Computed values

BFeY [P4/nmm, tetragonal], +1% isotropic strain within the (001) plane | PBEsol | electronic density of states near the Fermi level (within about 0.2 eV): 1.039 states/eV per atom | spin polarization near the Fermi level: -16.65 % | maximum atom-resolved spin moment: 0.641 Bohr magnetons | magnetocrystalline anisotropy energy (positive for an easy axis): 0.020 meV atom⁻¹ | K_MCA (> 0 for an easy axis): 0.208 MJ/m³ | orbital contribution to the magnetic moment of the most magnetic element: 0.019 Bohr magnetons